compound; space group; system; method; result
Nb2CAs MAX phase; P63/mmc; -2.4% biaxial strain in the (0001) plane; r2SCAN; "density of states N(E) averaged over approximately EF ± 0.2 eV 0.368 states/eV per atom; strain energy Es 17.59 meV atom⁻¹; average in-plane normal stress (+ tensile, − compressive) -7.578 GPa"
ZrTiN₂I₂; Pmm2; uniaxial strain ε = -0.8% along [100]; optB88-vdW; "strain energy Es 0.700 meV atom⁻¹; tension-positive uniaxial stress -1.200 GPa"